Calculated properties

Ce2 P2 Pd1 Pt1 (space group No. 187)
functional: r²SCAN
magnetisation: 0.19 T
spin polarisation at Fermi level: 63 %

Rb4La3UTe8 (space group R-3m)
functional: r2SCAN+rVV10
magnetisation: 0.054 T

Mn1 O6 Pt1 Rh1 (space group No. 163)
functional: r²SCAN
magnetisation: 0.13 T
spin polarisation at Fermi level: -91 %

Ca1 Cr2 Cu3 O12 Sb2 (space group No. 201)
functional: r2SCAN+U
magnetisation: 0.17 T

Ba1 Eu2 O5 V1 (space group No. 71)
functional: r2SCAN+U
magnetisation: 1.34 T
spin polarisation at Fermi level: 100 %

CrMn2Zn (space group P4/mmm)
functional: r²SCAN
magnetisation: 0.88 T
spin polarisation at Fermi level: -15 %

Cu1 Ni1 Rh2 (space group No. 99)
functional: r²SCAN
magnetisation: 0.30 T
spin polarisation at Fermi level: 8 %

HfCrGe (space group P-62m)
functional: r²SCAN
magnetisation: 0.48 T
spin polarisation at Fermi level: -29 %

Br2 Cl4 Cr1 Cs2 (space group No. 69)
functional: r2SCAN+U+rVV10
magnetisation: 0.088 T
spin polarisation at Fermi level: 83 %

Ag1 Ba4 Ge3 (space group No. 25)
functional: r²SCAN
magnetisation: 0.033 T
spin polarisation at Fermi level: -12 %

C$_{10}$H$_{18}$CuN$_{6}$S$_{2}$ (space group No. 2)
functional: r2SCAN+rVV10
magnetisation: 0.034 T

Fe4 Ta1 Ti1 (space group No. 164)
functional: r²SCAN
magnetisation: 1.12 T
spin polarisation at Fermi level: 32 %